formula; system; method; remark; result
clean TiN(100); "surface Ti atom (bonded to H and 5 N; 0.1 Å below the adsorbate-free surface's top heavy atom; one of 2 alike) beside intact adsorbed SiH3(NiPr2), coverage = 0.86/nm2"; r2SCAN ΔSCF on r2SCAN+rVV10 geometries; its lab check passed, but had no case like this; "ΔBE(Ti 2p3/2) vs. the substrate peak 0.06 eV; initial-state contribution to the Ti 2p3/2 core-level shift relative to the substrate peak 0.12 eV; core-hole screening contribution to the Ti 2p3/2 BE shift relative to the substrate signal -0.06 eV"
bare (001) surface of C54-TiSi2; "surface Ti atom (bonded to 6 Si, and to N of the adsorbate; 0.1 Å below the adsorbate-free surface's top heavy atom) beside intact adsorbed N2, coverage = 0.64/nm2"; PBEsol ΔSCF on r2SCAN+rVV10 geometries; "its lab check passed, but had no case like this; the thin slab distorts; the surface is metastable, as it has a lower form; a bond of the surface opens"; ΔBE(Ti 2p3/2) vs. the substrate peak 0.43 eV
clean rutile TiO2(110); "surface Ti atom (bonded to 5 O, and to N of the adsorbate; 1.0 Å below the adsorbate-free surface's top heavy atom) beside the adsorbed product of the step Hf(NMe2)4 → Hf(NMe2)3* + NMe2*, coverage = 0.87/nm2"; HSE06 ΔSCF on r2SCAN+rVV10 geometries; "its lab check passed, but had no case like this; the product may have lower forms; less sure, as electrons probably drifted into a level that the hole pulls down; less sure for a transition metal in a compound"; ΔBE(Ti 2p3/2) vs. the substrate peak -0.58 eV